TiNb2Rh3 (P4/mmm) was studied in SevenNet-l3i5 (machine-learned potential), where its elastic constant C44 equals 58.27 GPa, its Poisson's ratio (Hill average) equals 0.418, its longitudinal speed of sound in a polycrystal equals 5.350 km/s, its transverse speed of sound in a polycrystal equals 2.006 km/s and its elastic Debye temperature equals 270.7 K.
Within r²SCAN+D3(BJ), K2BaTa2O7 (I4/mmm) is found to have a lowest optical phonon at the zone centre (negative if imaginary) of 70.47 cm⁻¹, a mean electronic relative permittivity of 3.952, a long-wavelength refractive index (mean over directions) of 1.988 and a birefringence (extraordinary less ordinary index) of -0.131.
ordered Au5Sn0.5Ge0.5 (P-1) was studied in rMS-RPBEl, where its density of states within about 0.4 eV of the Fermi level equals 0.321 states/eV per atom.
Ir2MnAl (P4/mmm) was studied in DFT-r2SCAN, where its volume equals 14 Å³ per atom.
Within DFT-PBEsol, Cs2NaRhI4Br2 (C2/m) (in the Rb2NaRhI4Br2 lattice) is found to have a calculated smallest direct gap of 1.362 eV.
NbMo4Si (Amm2) was studied in DFT-HSE06, where its density of states within about 0.2 eV of the Fermi level equals 0.618 states/eV per atom.
Within HSEsol, Ni2Se (Cmcm) is found to have a calculated band gap of 0.0 eV.
Within DFT-HSE06, ScRhAu2 (P4/mmm) is found to have a lowest optical phonon at the zone centre (negative if imaginary) of 93.98 cm⁻¹.